{"formula": "CHCHCCHCHCHC/Rh(111) adsorption system", "xc": "RPBE//rev-vdW-DF2", "remark": "the same calculation in rev-vdW-DF2 missed its lab check", "E_form using CH₄ gas and H₂ gas as references [eV]": 8.87}